B2GP-PLYP-D3(BJ)//ωB97X-D3(BJ) run on gaseous TiCl2(NEt2), name: dichloro(diethylamido)titanium (remark: not checked against measurements) finished: vertical IE = 7.29 eV, adiabatic ionisation energy to the rearranged cation = 7.00 eV, vertical electron affinity = 0.66 eV, adiabatic EA = 1.13 eV, VDE (anion) = 1.58 eV